DFT results

| compound | case | functional | remark | binding energy E_b of the fluorine 1s level with respect to the vacuum level of the surface without adsorbates (calibrated to one measured line) [eV] |
|---|---|---|---|---|
| bare a-HfO2 surface | F atom (bonded to Hf of the surface) of reacted HF (split into F (on Hf) and H (on O)), at a coverage of 0.84/nm² | PBEsol ΔSCF on r2SCAN+rVV10 geometries | its lab check passed, but had no case like this; one small patch, and a learned potential made the glass; other products may be lower | 689.67 |
| bare monoclinic ZrO2(-111) | F atom (bonded to Zr of the surface) of reacted SiMe3F (split into C3H9Si (on O) and F (on Zr)), coverage 0.75 per nm² | PBEsol ΔSCF on r2SCAN+rVV10 geometries | its lab check passed, but had no case like this; other products may be lower | 689.02 |